Calculated properties

## potassium hexafluoropalladate(IV) (space group P-3m1, no. 164), neutral F-site vacancy, 27-atom host supercell, chemical potentials taken from the elemental phases
LDA results
remark: doubtful: it includes the strain energy of another functional's geometry
defect formation enthalpy ΔHf: 3.07 eV

## Sc2ZrS3 (space group P63/mmc, no. 194), neutral S-site vacancy (next to 6 Sc), 36-atom host supercell, chemical potentials taken from the elemental phases
r2SCAN results
defect formation enthalpy ΔHf: 4.18 eV

## Mg4Ag3In (space group P4/mmm, no. 123), neutral In-site vacancy, 64-atom host supercell, chemical potentials taken from the elemental phases
HSE06 results
remark: doubtful: it includes the strain energy of another functional's geometry
defect formation enthalpy ΔHf: 0.33 eV

## matlockite-type BaFI (space group P4/nmm, no. 129), neutral F self-interstitial, 24-atom host supercell, chemical potentials taken from the elemental phases
PBEsol results
defect formation enthalpy ΔHf: -1.20 eV

## HfCo2P2 (space group P-3m1), neutral N interstitial, 30-atom cell, from the pure elements
PBEsol results
defect formation enthalpy ΔHf: 1.20 eV

## In3As2Sb (space group Pmm2), neutral In vacancy (site 3 of 4), 24-atom cell, from the pure elements
r2SCAN results
defect formation enthalpy ΔHf: 2.97 eV

## ordered Zr0.125Ti0.875N (space group Cmmm, no. 65), neutral N-site vacancy (site 2 of 3), 32-atom host supercell, chemical potentials taken from the elemental phases
PBEsol results
defect formation enthalpy ΔHf: 2.87 eV

## YSO (space group Cmce, no. 64), neutral Y-site vacancy, 36-atom host supercell, chemical potentials taken from the elemental phases
PBEsol results
remark: doubtful: it relaxed to a cell whose proportions differ from the given one's by over 8%
defect formation enthalpy ΔHf: 9.53 eV

## Sc2Au2Zn3 (space group C2/m), neutral Sc-on-Zn antisite (6-fold site), 28-atom cell, from the pure elements
HSE06 results
remark: doubtful: it includes the strain energy of another functional's geometry
defect formation enthalpy ΔHf: 0.10 eV

## PdAl3 (space group Pnma), neutral Al vacancy (site 1 of 2), 32-atom cell, Pd-rich
HSE06 results
remark: doubtful: it includes the strain energy of another functional's geometry
defect formation enthalpy ΔHf: 0.52 eV

## LaOH (space group F-43m, no. 216), neutral O-site vacancy, 24-atom host supercell, chemical potentials taken from the elemental phases
r2SCAN results
defect formation enthalpy ΔHf: 6.71 eV

## Ru3Ir2Cu2Al3 (space group P-1, no. 2), neutral Ir-site vacancy, 30-atom host supercell, chemical potentials taken from the elemental phases
r2SCAN results
defect formation enthalpy ΔHf: 1.53 eV

## HfFe4Pd (space group F-43m, no. 216), neutral Fe-site vacancy, 24-atom host supercell, chemical potentials taken from the elemental phases
r2SCAN results
defect formation enthalpy ΔHf: 1.72 eV

## Fe2NiGa (space group P4/mmm, no. 123), neutral Fe-on-Ga antisite defect, 32-atom host supercell, chemical potentials taken from the elemental phases
PBEsol results
defect formation enthalpy ΔHf: 1.14 eV

## Pb7S5SeTe (space group Imm2, no. 44), neutral Te-on-Pb antisite defect (site 7 of 7), 28-atom host supercell, chemical potentials taken from the elemental phases
HSE06 results
remark: doubtful: it includes the strain energy of another functional's geometry
defect formation enthalpy ΔHf: 2.19 eV

## Pt2Cu3 (space group C2/m, no. 12), neutral Cu-site vacancy (site 2 of 2), Cu-rich case, periodic cell with 30 atoms
HSE06 results
remark: doubtful: it includes the strain energy of another functional's geometry
defect formation enthalpy ΔHf: 1.42 eV

## Sc4RhPt2Pd (space group R-3m), neutral Sc-on-Pd antisite, 32-atom cell, from the pure elements
PBEsol results
defect formation enthalpy ΔHf: 2.28 eV

## Sc4BiSe3 (space group Pmmm), neutral Sc-on-Bi antisite, 32-atom cell, from the pure elements
r2SCAN results
defect formation enthalpy ΔHf: 3.29 eV

## ordered ZnS0.25Se0.75 (space group Cm, no. 8), neutral S-on-Se antisite defect (site 2 of 3), 32-atom host supercell, chemical potentials taken from the elemental phases
LDA results
remark: doubtful: it includes the strain energy of another functional's geometry
defect formation enthalpy ΔHf: -0.32 eV

## Li2SnS3 (space group C2/c, no. 15), neutral S self-interstitial, 24-atom host supercell, chemical potentials taken from the elemental phases
BEEF-vdW results
remark: doubtful: it includes the strain energy of another functional's geometry
defect formation enthalpy ΔHf: 1.20 eV

## ZrSnPt2S8 (space group P3m1, no. 156), neutral interstitial Li, 36-atom host supercell, chemical potentials taken from the elemental phases
HSE06 results
remark: doubtful: it includes the strain energy of another functional's geometry
defect formation enthalpy ΔHf: -1.49 eV

## LiCaSb (space group Pnma), neutral Ca interstitial, 24-atom cell, from the pure elements
PET-MAD-S 1.6 (machine-learned potential) results
defect formation enthalpy ΔHf: 2.26 eV

## ScIn2N3 (space group P3m1), neutral Sc-on-In antisite (site 1 of 2), 24-atom cell, from the pure elements
r2SCAN results
defect formation enthalpy ΔHf: -3.50 eV

## ordered Zr0.25Ti0.75PtSi (space group Pm, no. 6), neutral Ti-site vacancy (site 1 of 3), 24-atom host supercell, chemical potentials taken from the elemental phases
PBEsol results
defect formation enthalpy ΔHf: 3.21 eV